DFT results

We ran PET-OMat-S (machine-learned potential) on MgSbSeSI in C2/m, No. 12 and found that its incompressibility is 27 GPa. When SrAgAuGe2 in I-4m2, No. 119 is calculated with optPBE-vdW, the density of states N(E) averaged over approximately E_F ± 0.2 eV is 0.325 states/eV per atom. We ran HSE on Cs3KBeBi2 in R3m, No. 160 and found that its frequency of the highest optical mode at Γ in the computed cell is 652.2 1/cm and its formation energy referenced to the R-3m phases of Cs4BeBi2 and K4BeBi2 is 13.35 meV/atom. When HfNiZn2 in F-43m, No. 216 is calculated with HSE, the lowest zone-centre optic mode frequency (negative when imaginary) is 133.0 1/cm. When Sr6Bi3IBr2 in C2/m, No. 12 is calculated with HSE, the average distance between I and its 6 nearest neighbours is 3.566 angstrom and the average distance between Br and its 6 nearest neighbours is 3.513 angstrom. We ran SevenNet-l3i5 (machine-learned potential) on ZnHfO3 in R-3, No. 148 (remark: without LO-TO splitting) and found that its highest phonon wavenumber at q = 0 (without LO–TO splitting) is 634 1/cm. We ran optB88-vdW on ScV2B6 in P6/mmm and found that its formation enthalpy is -0.78 eV per atom. We ran GGA-PBEsol on ordered In0.25Al0.75As0.5Sb0.5 in Pm, No. 6 and found that its hole effective mass (harmonic mean over directions) is 0.172 mₑ, its polycrystalline shear modulus in the Voigt-Reuss-Hill approximation is 29.53 GPa, its E_VRH is 75.80 GPa, its frequency of the highest optical mode at Γ in the computed cell is 351.1 1/cm, its Poisson's ratio (Voigt–Reuss–Hill average) is 0.283 and its empirically predicted hardness H_V is 4.460 GPa.